DFT results

When a nitrogen–zinc defect pair (N(O)–Zn(In)) in bixbyite In2O3 (charge +1, spin 1/2, on the In site with 6 O at a mean 2.19 Å, about C1 symmetry, nucleus: In with 5 O at 2.09 to 2.19 Å, 3.44 Å from the atom with the most spin) is calculated with DD-PBE0 on HSE06 geometries, the quadrupole coupling eQVzz/h of ¹¹⁵In is 299 MHz and the net spin on the atom (in its Voronoi cell) is 0.001 electrons.